## Rb3Y2ThS6 [C2/m]
r2SCAN+rVV10 results
imaginary part of the interband dielectric function at 0.5 eV: 0.33
imaginary part of the interband dielectric function at 0.75 eV: 0.04
imaginary part of the interband dielectric function at 1 eV: 0.40
imaginary part of the interband dielectric function at 1.25 eV: 1.5
imaginary part of the interband dielectric function at 1.5 eV: 1.5
imaginary part of the interband dielectric function at 2 eV: 0.08

## Ni5Rh2Zn [Fmmm]
r2SCAN results
electric field gradient V<sub>zz</sub> at Rh: 1.23 ×10²¹ V/m²
EFG asymmetry parameter η at the Rh site: 0.59
electric field gradient V<sub>zz</sub> at Zn: 1.29 ×10²¹ V/m²
EFG asymmetry parameter η at the Zn site: 0.92
magnitude of e²qQ/h at the Zn site: 3.79 MHz
maximum zinc nuclear quadrupole resonance (NQR) frequency: 1.02 MHz

## calcium fluoroberyllate [I4<sub>1</sub>/amd, tetragonal]
r2SCAN results
calculated bandgap: 8.95 eV

## CdO<sub>2</sub>Zn [P3m1, trigonal]
r2SCAN + spin-orbit coupling results
spin splitting of the valence band: 0.00 meV
conduction-band spin splitting: 0.00 meV
conduction-band spin-splitting coefficient α: 0.07 eV Å